Calculated properties

[rigid-ion Morse (force field)] ordered Si0.5Ge0.5O2 (space group P6_3mc) (remark: doubtful: the cell and its end members may not have kept one structure): enthalpy of mixing ΔH_mix from the P63/mmc end members SiO2 and GeO2 = 6.310 meV per atom
[DFT-LDA] ordered Si0.25Ge0.75O2 (space group P3m1) (remark: doubtful: it includes the strain energy of another functional's geometry): enthalpy of mixing ΔH_mix from the P63/mmc end members SiO2 and GeO2 = 9.467 meV per atom